First-principles data

A C atom (in a molecule with no bond to the surface; bonded to H, O and C) of intact adsorbed butanal on (101)-oriented α-cristobalite SiO<sub>2</sub> with surface concentrations of 2.4 × 10¹⁴ OSi(CH3)3/cm² and 2.4 × 10¹⁴ OH/cm² (coverage 0.61 per nm²) was studied in PBEsol ΔSCF on r²SCAN+rVV10 geometries (remark: not checked against measurements; one of several forms of this termination; at best metastable, as a reacted form is lower; less sure, as electrons probably drifted into a level that the hole pulls down), where its core-level C 1s binding-energy shift (relative to C bonded to H, O and C in gaseous butanal) equals -0.94 eV.